Computed values

unsupported 8-cation-layer (011) slab cleaved from ferroelectric o-ZrO2 (Pca21), polar axis c, with 1 × (O²⁻ added on the positive face and O²⁻ taken off on the negative face) per 38 Å² cell | r²SCAN+rVV10 (remark: not checked against measurements; it may have no barrier to the lower form; only metastable) | mean cation Bader charge in cation layer 1 (counted from the polarization's positive face): 2.57 e | mean cation Bader charge in cation layer 2 (counted from the polarization's positive face): 2.64 e | mean cation Bader charge in cation layer 3 (counted from the polarization's positive face): 2.68 e | mean cation Bader charge in cation layer 4 (counted from the polarization's positive face): 2.68 e | mean cation Bader charge in cation layer 5 (counted from the polarization's positive face): 2.68 e | mean cation Bader charge in cation layer 6 (counted from the polarization's positive face): 2.66 e
freestanding (001)-oriented monoclinic HfO2 (P21/c) thin film with a thickness of 6 cation layers, peroxide-type oxygen adsorption on both sides, 1 O per side per 26 Å² cell | r²SCAN+rVV10 (remark: not checked against measurements) | mean cation Bader charge in cation layer 1 (counted from the surface, mean of both faces): 2.61 e | mean cation Bader charge in cation layer 2 (counted from the surface, mean of both faces): 2.65 e | mean cation Bader charge in cation layer 3 (counted from the surface, mean of both faces): 2.65 e